DFT results

GGA-PBEsol gives polar Pca2₁ ZrO2 with cation-site La and anion-site Cl fractions of 3.12% and 1.56% respectively (fully relaxed, one Zr31LaO63Cl special quasirandom structure (SQS), single-domain, x_1 along the long axis and x_3 along P, with P referenced to fluorite) (remark: not checked against measurements) an elastic stiffness coefficient c44 (Voigt notation) of 79 GPa, an elastic stiffness coefficient c55 (Voigt notation) of 79 GPa and an elastic stiffness coefficient c66 (Voigt notation) of 111 GPa.

HSE06 predicts that Al-doped ferroelectric HfO2 (Pca21, 12.5% cation substitution, 3.12% of O sites vacant for charge compensation) with dopants filling adjacent (001) cation planes one after another (zero external stress, Hf28Al4O62 periodic cell, one domain, index 1 for the long axis and 3 for the polar axis, pointing along P relative to fluorite) (remark: not checked against measurements) has an elastic stiffness coefficient c44 (Voigt notation) of 72 GPa, an elastic stiffness coefficient c55 (Voigt notation) of 17 GPa and an elastic stiffness coefficient c66 (Voigt notation) of 94 GPa.

GGA-PBEsol predicts that Pca2₁ Hf0.5Zr0.5O2 with Sc on 12.5% and Nb on 12.5% of the cation sites (fully relaxed, one Hf12Zr12Sc4Nb4O64 special quasirandom structure (SQS), single-domain, x_1 along the long axis and x_3 along P, with P referenced to fluorite) (remark: not checked against measurements) has an elastic stiffness coefficient c44 (Voigt notation) of 82 GPa, an elastic stiffness coefficient c55 (Voigt notation) of 82 GPa and an elastic stiffness coefficient c66 (Voigt notation) of 121 GPa.

r²SCAN gives ZrO2:Sr (Pca2₁, 6.25% cation-site substitution, 3.12% of O sites vacant for charge balance) ((111) film, -2% biaxial strain, Zr30Sr2O62 SQS cell, single domain, axis 1 = long axis, axis 3 ∥ P (fluorite reference)) (remark: not checked against measurements) an elastic stiffness coefficient c44 (Voigt notation) of 76 GPa, an elastic stiffness coefficient c55 (Voigt notation) of 69 GPa and an elastic stiffness coefficient c66 (Voigt notation) of 89 GPa.

GGA-PBEsol predicts that HfO2:Sc (Pca2₁, 6.25% cation-site substitution, 1.56% of O sites vacant for charge balance) ((111) film, -2% biaxial strain, Hf30Sc2O63 SQS cell, single domain, axis 1 = long axis, axis 3 ∥ P (fluorite reference)) (remark: not checked against measurements) has an elastic stiffness coefficient c44 (Voigt notation) of 87 GPa, an elastic stiffness coefficient c55 (Voigt notation) of 93 GPa and an elastic stiffness coefficient c66 (Voigt notation) of 130 GPa.

LDA gives ZrO2:La (Pca2₁, 6.25% cation-site substitution, 1.56% of O sites vacant for charge balance) ((001) film, -2% biaxial strain, Zr30La2O63 SQS cell, single domain, axis 1 = long axis, axis 3 ∥ P (fluorite reference)) (remark: not checked against measurements) an elastic stiffness coefficient c44 (Voigt notation) of 82 GPa, an elastic stiffness coefficient c55 (Voigt notation) of 86 GPa and an elastic stiffness coefficient c66 (Voigt notation) of 124 GPa.

r²SCAN+rVV10 predicts that polar orthorhombic (Pca21) HfO2 with In on 6.25% of the cation sites and compensating vacancies on 1.56% of the O sites ((111) film at -2% biaxial strain, one quasi-random Hf30In2O63 cell, single domain, axis 1 the long one and 3 along the polarization as counted from fluorite) (remark: not checked against measurements) has an elastic stiffness coefficient c44 (Voigt notation) of 94 GPa, an elastic stiffness coefficient c55 (Voigt notation) of 97 GPa and an elastic stiffness coefficient c66 (Voigt notation) of 132 GPa.

r²SCAN+rVV10 predicts that polar orthorhombic ZrO2 whose cation sites are 12.5% Y and 6.25% Ti, with 3.12% of the O sites vacant to compensate (fully relaxed, one Zr26Y4Ti2O62 special quasirandom structure (SQS), single-domain, x_1 along the long axis and x_3 along P, with P referenced to fluorite) (remark: not checked against measurements; the polar phase is strongly distorted) has an elastic stiffness coefficient c44 (Voigt notation) of 70 GPa, an elastic stiffness coefficient c55 (Voigt notation) of 63 GPa and an elastic stiffness coefficient c66 (Voigt notation) of 81 GPa.

LDA gives HfO2:Gd (Pca2₁, 6.25% cation-site substitution, 1.56% of O sites vacant for charge balance) ((001) film, -2% biaxial strain, Hf30Gd2O63 SQS cell, single domain, axis 1 = long axis, axis 3 ∥ P (fluorite reference)) (remark: not checked against measurements) an elastic stiffness coefficient c44 (Voigt notation) of 92 GPa, an elastic stiffness coefficient c55 (Voigt notation) of 96 GPa and an elastic stiffness coefficient c66 (Voigt notation) of 140 GPa.

LDA gives Ti-doped polar orthorhombic Hf0.5Zr0.5O2 (Pca2₁) with Ti on 6.25% of cation sites ((111) film, -3% biaxial strain, Hf15Zr15Ti2O64 SQS cell, single domain, axis 1 = long axis, axis 3 ∥ P (fluorite reference)) (remark: not checked against measurements) an elastic stiffness coefficient c44 (Voigt notation) of 92 GPa, an elastic stiffness coefficient c55 (Voigt notation) of 107 GPa and an elastic stiffness coefficient c66 (Voigt notation) of 147 GPa.

HSE06 gives Hf0.5Zr0.5O2 in the polar orthorhombic Pca2_1 structure with La replacing 6.25% of the cations and O vacancies on 1.56% (compensating) and 1.56% (uncompensated) of the O sites (fully relaxed, one Hf15Zr15La2O62 special quasirandom structure (SQS), single-domain, x_1 along the long axis and x_3 along P, with P referenced to fluorite) (remark: not checked against measurements) an elastic stiffness coefficient c44 (Voigt notation) of 88 GPa, an elastic stiffness coefficient c55 (Voigt notation) of 74 GPa and an elastic stiffness coefficient c66 (Voigt notation) of 108 GPa.

GGA-PBEsol predicts that HfO2:Y (Pca2₁, 6.25% cation-site substitution, 1.56% of O sites vacant for charge balance) ((001) film, 0% biaxial strain, Hf30Y2O63 SQS cell, single domain, axis 1 = long axis, axis 3 ∥ P (fluorite reference)) (remark: not checked against measurements) has an elastic stiffness coefficient c44 (Voigt notation) of 85 GPa, an elastic stiffness coefficient c55 (Voigt notation) of 81 GPa and an elastic stiffness coefficient c66 (Voigt notation) of 118 GPa.

LDA gives polar orthorhombic (Pca21) Hf0.5Zr0.5O2 with S on 6.25% of the anion sites (fully relaxed, one Hf16Zr16O60S4 special quasirandom structure (SQS), single-domain, x_1 along the long axis and x_3 along P, with P referenced to fluorite) (remark: not checked against measurements) an elastic stiffness coefficient c44 (Voigt notation) of 48 GPa, an elastic stiffness coefficient c55 (Voigt notation) of 89 GPa and an elastic stiffness coefficient c66 (Voigt notation) of 131 GPa.

LDA gives Hf0.5Zr0.5O2:Sr (Pca2₁, 6.25% cation-site substitution, 3.12% of O sites vacant for charge balance) ((001) film, 0% biaxial strain, Hf15Zr15Sr2O62 SQS cell, single domain, axis 1 = long axis, axis 3 ∥ P (fluorite reference)) (remark: not checked against measurements) an elastic stiffness coefficient c44 (Voigt notation) of 85 GPa, an elastic stiffness coefficient c55 (Voigt notation) of 81 GPa and an elastic stiffness coefficient c66 (Voigt notation) of 108 GPa.

LDA predicts that polar orthorhombic (Pca21) HfO2 with Y on 3.12% of the cation sites and Ta on 3.12% of the cation sites (stress-free, one quasi-random Hf30YTaO64 cell, single domain, axis 1 the long one and 3 along the polarization as counted from fluorite) (remark: not checked against measurements) has an elastic stiffness coefficient c44 (Voigt notation) of 95 GPa, an elastic stiffness coefficient c55 (Voigt notation) of 100 GPa and an elastic stiffness coefficient c66 (Voigt notation) of 142 GPa.

HSE06 predicts that polar orthorhombic HfO2 whose cation sites are 12.5% Al and 6.25% Si, with 3.12% of the O sites vacant to compensate (fully relaxed, one Hf26Al4Si2O62 special quasirandom structure (SQS), single-domain, x_1 along the long axis and x_3 along P, with P referenced to fluorite) (remark: not checked against measurements; the polar phase is strongly distorted) has an elastic stiffness coefficient c44 (Voigt notation) of 72 GPa, an elastic stiffness coefficient c55 (Voigt notation) of 29 GPa and an elastic stiffness coefficient c66 (Voigt notation) of 77 GPa.

HSE06 gives Pca2₁ ZrO2 with La on 6.25% and Nb on 6.25% of the cation sites (fully relaxed, one Zr28La2Nb2O64 special quasirandom structure (SQS), single-domain, x_1 along the long axis and x_3 along P, with P referenced to fluorite) (remark: not checked against measurements) an elastic stiffness coefficient c44 (Voigt notation) of 82 GPa, an elastic stiffness coefficient c55 (Voigt notation) of 69 GPa and an elastic stiffness coefficient c66 (Voigt notation) of 107 GPa.

r²SCAN+rVV10 predicts that polar orthorhombic Hf0.5Zr0.5O2 whose cation sites are 6.25% Al and 3.12% Ce, with 1.56% of the O sites vacant to compensate (fully relaxed, one Zr15Hf14Al2CeO63 special quasirandom structure (SQS), single-domain, x_1 along the long axis and x_3 along P, with P referenced to fluorite) (remark: not checked against measurements) has an elastic stiffness coefficient c44 (Voigt notation) of 83 GPa, an elastic stiffness coefficient c55 (Voigt notation) of 72 GPa and an elastic stiffness coefficient c66 (Voigt notation) of 112 GPa.

r²SCAN+rVV10 gives polar orthorhombic (Pca21) HfO2 with Sc on 6.25% of the cation sites and Nb on 6.25% of the cation sites (stress-free, one quasi-random Hf28Sc2Nb2O64 cell, single domain, axis 1 the long one and 3 along the polarization as counted from fluorite) (remark: not checked against measurements) an elastic stiffness coefficient c44 (Voigt notation) of 96 GPa, an elastic stiffness coefficient c55 (Voigt notation) of 96 GPa and an elastic stiffness coefficient c66 (Voigt notation) of 138 GPa.

r²SCAN+rVV10 gives polar o-phase (Pca21) ZrO2 containing uncompensated O vacancies at a site concentration of 1.56% (Zr32O63 supercell, 0% biaxial strain in the (111) film plane, monodomain, long axis in direction 1 and fluorite-referenced polarization in direction 3) (remark: not checked against measurements) an elastic stiffness coefficient c44 (Voigt notation) of 87 GPa, an elastic stiffness coefficient c55 (Voigt notation) of 90 GPa and an elastic stiffness coefficient c66 (Voigt notation) of 127 GPa.

r²SCAN+rVV10 predicts that ZrO2:Ca (Pca2₁, 3.12% cation-site substitution, 1.56% of O sites vacant for charge balance) ((111) film, +2% biaxial strain, Zr31CaO63 SQS cell, single domain, axis 1 = long axis, axis 3 ∥ P (fluorite reference)) (remark: not checked against measurements) has an elastic stiffness coefficient c44 (Voigt notation) of 72 GPa, an elastic stiffness coefficient c55 (Voigt notation) of 60 GPa and an elastic stiffness coefficient c66 (Voigt notation) of 92 GPa.

HSE06 predicts that polar orthorhombic (Pca21) ZrO2 with Al on 3.12% of the cation sites, Ga on 3.12% of the cation sites and compensating vacancies on 1.56% of the O sites (stress-free, one quasi-random Zr30AlGaO63 cell, single domain, axis 1 the long one and 3 along the polarization as counted from fluorite) (remark: not checked against measurements) has an elastic stiffness coefficient c44 (Voigt notation) of 70 GPa, an elastic stiffness coefficient c55 (Voigt notation) of 51 GPa and an elastic stiffness coefficient c66 (Voigt notation) of 88 GPa.

LDA predicts that Pca2₁ HfO2 with Al on 12.5% and Nb on 12.5% of the cation sites (fully relaxed, one Hf24Al4Nb4O64 special quasirandom structure (SQS), single-domain, x_1 along the long axis and x_3 along P, with P referenced to fluorite) (remark: not checked against measurements) has an elastic stiffness coefficient c44 (Voigt notation) of 77 GPa, an elastic stiffness coefficient c55 (Voigt notation) of 69 GPa and an elastic stiffness coefficient c66 (Voigt notation) of 112 GPa.

r²SCAN predicts that Pca2₁ HfO2 with La on 6.25% and Nb on 6.25% of the cation sites (fully relaxed, one Hf28La2Nb2O64 special quasirandom structure (SQS), single-domain, x_1 along the long axis and x_3 along P, with P referenced to fluorite) (remark: not checked against measurements) has an elastic stiffness coefficient c44 (Voigt notation) of 89 GPa, an elastic stiffness coefficient c55 (Voigt notation) of 81 GPa and an elastic stiffness coefficient c66 (Voigt notation) of 121 GPa.